According to r2SCAN molecular dynamics, the recoil ejection of Hf from the surface of clean amorphous HfO2 after replacing O with 2 F at 0.8 nm⁻² (kick along the outward normal to the Hf atom, which has 5 Hf-O and 1 Hf-F bonds to the surface and lies 1.08 Å below the highest atom, 1.19 nm² cell at 0 K, one trajectory after a recoil of 19.77 eV, the departing fragment being the kicked atoms with any ligands that hung on them, less any that have broken away) (remark: a learned potential made the glass) has a fragment rise at 12.97 fs of 0.59 angstrom, a fragment rise at 23.71 fs of 1.03 angstrom, a fragment rise at 37.94 fs of 1.56 angstrom, a fragment rise at 51.05 fs of 2.01 angstrom, a fragment rise at 67.38 fs of 2.55 angstrom and a fragment rise at 84.94 fs of 3.04 angstrom.